{"compound": "monoclinic YSeF", "space_group": "P21/m", "method": "r2SCAN+SOC", "electronic band gap at the r2SCAN+SOC level [eV]": 2.51}
{"compound": "triclinic C12H11NO7", "space_group": "P-1", "method": "r2SCAN+SOC", "electronic band gap at the r2SCAN+SOC level [eV]": 2.79}